{"formula": "Cd2SeTe", "sg": "P3m1", "case": "-1.6% biaxial strain in the (0001) plane", "xc": "DFT-PBEsol", "remark": "without LO-TO splitting", "highest phonon wavenumber at q = 0 (without LO–TO splitting) [cm^-1]": 180}
{"formula": "cubic pyrochlore Pb2Ta2O7", "xc": "PW91+U", "cell volume per atom [A^3/atom]": 14}
{"formula": "NiWO4", "sg": "P2/c, No. 13", "case": "-1.2% uniaxial strain along [100]", "xc": "DFT-PBE", "longest Ni bond length in the first coordination shell [Å]": 2.073, "average lateral strain [%]": 0.352}
{"formula": "SnGeSe2", "sg": "Pmc21", "case": "-1% uniaxial strain along [100]", "xc": "DFT (LDA)", "electron band mass [mₑ]": 0.24}
{"formula": "MgSnO2", "sg": "Imma, No. 74", "case": "at 8 GPa", "xc": "HSE06@PBE", "computed VBM–CBM gap [eV]": 1.3}
{"formula": "ScGe2SbTe5", "sg": "P3m1, No. 156", "case": "+4.5% shear strain between [1-100] and [0001]", "xc": "DFT (LDA)", "computed VBM–CBM gap [eV]": 0.4}
{"formula": "Ta2O5", "sg": "Pmm2, No. 25", "case": "-1% biaxial strain in the (001) plane", "xc": "DFT-r2SCAN", "harmonic average of the effective mass of holes over crystal directions [mₑ]": 1.845, "E(ε) − E(0) [meV per atom]": 3.290, "mean biaxial stress (tension positive) [GPa]": -3.937}
{"formula": "CoNiSi2", "sg": "Pmn2_1, No. 31", "case": "-1.5% biaxial strain in the (100) plane", "xc": "DFT-PBEsol", "cell length a [Å]": 3.225, "b-axis length [Å]": 5.088, "lattice parameter c [Å]": 5.634, "density ρ [g cm⁻³]": 6.243, "average nearest-neighbor distance [Å]": 2.251, "minimum first-shell distance around Si [Å]": 2.237}